Calculated properties

formula & symmetry & theory & result \\
\hline
α-PdSn$_2$ & - & r²SCAN & mean Bader charge on palladium atoms -0.71 e; mean Bader charge on tin atoms 0.35 e \\
TaW$_3$Mo$_4$ & Pmmm & r²SCAN & mean Bader charge on tantalum atoms 0.70 e; mean Bader charge on tungsten atoms -0.11 e; mean Bader charge on molybdenum atoms -0.09 e \\
Pd6Sb2P & P-62m & r²SCAN & mean Bader charge on palladium atoms -0.14 e; mean Bader charge on antimony atoms 0.44 e; mean Bader charge on phosphorus atoms -0.05 e \\
LiScCr$_2$O$_8$ & I$\bar{4}$m2 & r²SCAN & mean Bader charge on lithium atoms 0.93 e; mean Bader charge on scandium atoms 2.18 e; mean Bader charge on chromium atoms 2.20 e; mean Bader charge on oxygen atoms -0.94 e \\
SrAuScTe3 & Pnma & r2SCAN+rVV10 & mean Bader charge on strontium atoms 1.47 e; mean Bader charge on gold atoms -0.37 e; mean Bader charge on scandium atoms 1.70 e; mean Bader charge on tellurium atoms -0.94 e \\
BaSrNi$_4$Si$_2$ & P$\bar{6}$m2 & r²SCAN & mean Bader charge on barium atoms 1.16 e; mean Bader charge on strontium atoms 1.35 e; mean Bader charge on nickel atoms -0.53 e; mean Bader charge on silicon atoms -0.19 e \\
CsYTiS4 & P21/m & r2SCAN+rVV10 & mean Bader charge on cesium atoms 0.84 e; mean Bader charge on yttrium atoms 2.04 e; mean Bader charge on titanium atoms 1.77 e; mean Bader charge on sulfur atoms -1.16 e \\
CoSbAs & P2$_1$/c & r²SCAN & mean Bader charge on cobalt atoms -0.05 e; mean Bader charge on antimony atoms 0.31 e; mean Bader charge on arsenic atoms -0.26 e \\